Simulation summary

Ti2CN (#65), +3.6% shear strain between [001] and [100] by GFN1-xTB (tight binding) => energy relative to the unstrained cell 5.044 meV/atom, shear stress 4.693 GPa
β-tin nitride by r2SCAN+D3(BJ) => lowest optical phonon at the zone centre (negative if imaginary) 62.62 cm⁻¹
TiSiC2 (P63mc), -2% biaxial strain in the (0001) plane by GW (G0W0@PBEsol) => calculated smallest direct gap 1.238 eV
HfZrGe2O8 (#3), -1% biaxial strain in the (100) plane by r2SCAN => volume 12.1 Å³/atom
CdZn2S3 (P3m1), -3.6% uniaxial strain along [1-100], other dimensions held by PBE => hole mass (harmonic mean over directions) 0.506 m_e, energy relative to the unstrained cell 9.465 meV/atom, uniaxial stress, positive in tension -3.687 GPa
Na2SrSnO4 (P-6m2), -1.6% uniaxial strain along [0001] by GW (G0W0@PBE) => calculated band gap 1.79 eV
cubic perovskite strontium ferrate(IV) (#221), spins alternating (110) planes by PBEsol => density 5.754 g/cm³, mean distance to the nearest neighbour 2.061 Å [experiment: SrFeO3 (perovskite, Pm-3m): density 5.488 g/cm³ (from unit-cell volume)]
In4Sb3Bi (#25), +3% shear strain between [010] and [001] by PBE => energy relative to the unstrained cell 2.308 meV/atom, shear stress 0.669 GPa
Pb3H5Br (Cmc21), at 4.5 GPa by r2SCAN => lattice constant a 3.948 Å, lattice constant b 7.051 Å, lattice constant c 20.49 Å, density 8.227 g/cm³, mean distance to the nearest neighbour 2.198 Å, mean distance from the H site to its first shell of neighbours 2.545 Å
Fe3WSb4 (#10) by PBEsol => density of states within about 0.2 eV of the Fermi level 0.799 states/eV per atom, spin polarisation near the Fermi level -47.92 %, largest spin moment on one atom 1.919 μB
VPtTe4 (#10), +2.4% biaxial strain in the (001) plane by PBEsol => density of states within about 0.2 eV of the Fermi level 0.658 states/eV per atom, spin polarisation near the Fermi level 51.81 %, largest spin moment on one atom 1.631 μB, energy relative to the unstrained cell 4.669 meV/atom, mean in-plane stress, positive in tension 1.093 GPa
InGaSe2 (#187) by r2SCAN+D3(BJ) => volume 26.8 Å³/atom
WS2 (tungsten disulfide), free-standing 2D crystal by LDA => work function 5.83 eV
fluorite-type lutetium dihydride by PBEsol => density of states within about 0.2 eV of the Fermi level 0.192 states/eV per atom, mean Fermi velocity 7.193 10⁵ m/s, shear modulus (Hill average) 64.90 GPa, Young's modulus (Hill average) 159.6 GPa, elastic constant C11 159.7 GPa, elastic constant C12 67.65 GPa
Hf2ZrMoN4 (#156), +3.6% shear strain between [1-100] and [0001] by PBEsol => density of states within about 0.2 eV of the Fermi level 0.392 states/eV per atom, energy relative to the unstrained cell 6.922 meV/atom, shear stress 5.446 GPa
SrSc2HfO6 (#123) by PBE => volume 12.8 Å³/atom